Calculated properties

Within r2SCAN meta-GGA, intermetallic YPd15Sn4 (space group P4/mmm, #123) is found to have a magnetic moment of 0.00 μB per atom.
LaPt2GaSi (space group P4/nmm) was studied in r2SCAN meta-GGA, where its magnetic moment equals 0.00 μB per atom.
ZnInAsSe (space group P-4m2) was studied in r²SCAN+rVV10, where its magnetic moment equals 0.00 μB per atom.
Within r2SCAN meta-GGA, Ga2Ag2Se3S (space group C2, #5) is found to have a magnetic moment of 0.00 μB per atom.
intermetallic Sc3Co8Sn (space group P3m1, #156) was studied in r2SCAN meta-GGA, where its magnetic moment equals 0.94 μB per atom.
Within r²SCAN+rVV10, Ca4N2S (space group Cmcm, #63) is found to have a magnetic moment of 0.00 μB per atom.
Within r²SCAN+U, calcium manganese fluoride (Ca2MnF6) (space group P42/mnm, #136) (remark: the magnetic order is undecided) is found to have a magnetic moment of 0.56 μB per atom.
Within r²SCAN+rVV10, Ca3AsN (space group Pm-3m) is found to have a magnetic moment of 0.00 μB per atom.
WO5P (space group C2/c, #15) was studied in r²SCAN+U, where its magnetic moment equals 0.00 μB per atom.
LaPt2Ga5 (space group Immm) was studied in r2SCAN meta-GGA, where its magnetic moment equals 0.00 μB per atom.
Within r2SCAN meta-GGA, yttrium zirconium nitride (YZr5N6) (space group P-3m1, #164) is found to have a magnetic moment of 0.00 μB per atom.
iron rhodium germanide (Fe2Rh5Ge) (space group Pbam, #55) was studied in r2SCAN meta-GGA, where its magnetic moment equals 1.25 μB per atom.
scandium nickel silicide (Sc3NiSi3) (space group C2/m, #12) was studied in r2SCAN meta-GGA, where its magnetic moment equals 0.00 μB per atom.
TiVH4 (space group R-3m) was studied in r2SCAN meta-GGA, where its magnetic moment equals 0.00 μB per atom.
Within r2SCAN meta-GGA, CuAu-ordered In0.5Ga0.5P (space group P-4m2, #115) is found to have a magnetic moment of 0.00 μB per atom.
niobium vanadium oxide (Nb4VO12) (space group P1, #1) was studied in r²SCAN+U (remark: the magnetic order is undecided), where its magnetic moment equals 0.06 μB per atom.